DFT results

MgTaPt2 (space group P4/mmm, no. 123) | GGA-PBEsol | electronic density of states near the Fermi level (within about 0.2 eV) 0.364 states/eV per atom | average v_F 6.647 10⁵ m/s | Hill-averaged shear modulus G_H 95.06 GPa | VRH-averaged elastic modulus E 241.8 GPa | free-carrier plasma energy averaged over all directions 5.767 eV | ω_p (basal plane) 5.597 eV
Sr2RhGaN (space group P4/mmm, no. 123) | GGA-PBEsol | electronic density of states near the Fermi level (within about 0.2 eV) 0.585 states/eV per atom | Hill-averaged shear modulus G_H 30.87 GPa | VRH-averaged elastic modulus E 80.67 GPa | C11 112.3 GPa | C12 13.69 GPa | C13 40.99 GPa
MgAu2Al (space group P4/mmm, no. 123) | LDA | electronic density of states near the Fermi level (within about 0.2 eV) 0.254 states/eV per atom | average v_F 12.38 10⁵ m/s
Pt7Ga (space group Fm-3m, no. 225), in the Rh7Ga lattice | GGA-PBEsol (remark: doubtful) | electronic density of states near the Fermi level (within about 0.2 eV) 0.956 states/eV per atom
SrAgSi3 (space group I4mm, no. 107) | r²SCAN+D3(BJ) | electronic density of states near the Fermi level (within about 0.2 eV) 0.215 states/eV per atom
HfWNbC3 (space group I4mm, no. 107) | LDA | electronic density of states near the Fermi level (within about 0.2 eV) 0.385 states/eV per atom
A15 Nb3Ge (space group Pm-3n, no. 223), ε_[001] = +3%, uniaxial | OFR2 | electronic density of states near the Fermi level (within about 0.2 eV) 1.147 states/eV per atom | uniaxial stress (tension positive) 5.359 GPa
RuPt (space group P4/mmm, no. 123), strained +5.4% in shear between [100] and [001] | SCAN | electronic density of states near the Fermi level (within about 0.2 eV) 1.221 states/eV per atom | average v_F 5.193 10⁵ m/s | strain energy 29.18 meV per atom | shear stress σ_s 12.13 GPa